In-doped 3C-SiC (F-43m) with 6.25% of the C sites substituted (3.0×10²¹ cm⁻³), periodic array of neutral dopants, at the undoped r2SCAN lattice, no spin-orbit coupling
functional: r2SCAN meta-GGA
remark: not checked against measurements; the valence band edge is ill-defined
computed lowest minority-spin in-gap impurity band centre, E − E_VBM: 1.15 eV
computed low-energy edge of the first minority-channel impurity band in the forbidden gap, referenced to the valence band edge: 0.94 eV
computed lowest spin-minority gap impurity band, upper edge above the VBM: 1.65 eV
filling of the lowest minority-spin impurity-derived band between the VBM and CBM: 99 %
In character of the lowest minority spin in-gap impurity band: 30 %
contribution from atoms neighbouring the In impurity to the lowest-lying minority-spin defect band in the gap: 27 %

cubic BN (F-43m) with Ge on 1.56% of the N sites (1.3×10²¹ cm⁻³), periodic array of neutral dopants, at the undoped r2SCAN lattice, site symmetry 3m, no spin-orbit coupling
functional: TASK on r²SCAN geometries
remark: not checked against measurements; another form is close in energy, and other methods may prefer it
computed lowest minority-spin in-gap impurity band centre, E − E_VBM: 1.94 eV
computed low-energy edge of the first minority-channel impurity band in the forbidden gap, referenced to the valence band edge: 1.75 eV
computed lowest spin-minority gap impurity band, upper edge above the VBM: 2.19 eV
filling of the lowest minority-spin impurity-derived band between the VBM and CBM: 100 %
Ge character of the lowest minority spin in-gap impurity band: 35 %
contribution from atoms neighbouring the Ge impurity to the lowest-lying minority-spin defect band in the gap: 27 %